r²SCAN on HSE06 geometries predicts that Li on Mg's site next to a vacancy of Mg in MgO in Fm-3m (charge -1, spin 1, about C2v symmetry, nucleus: Mg with 6 O at 2.03 to 2.15 Å, 2.1 Å from the atom with the most spin, mean of 2 alike) has a ²⁵Mg nuclear quadrupole coupling constant of -1.91 MHz and a local spin population from Voronoi analysis of -0.005 electrons.